formula  functional  remark  segregation energy referenced to the identical defect in bulk WSi₂ (negative values favor segregation) [eV]
diffusion of the interstitial N along the (103)[010] symmetric tilt grain boundary in C11b WSi2  RPBE  not checked against measurements  -1.29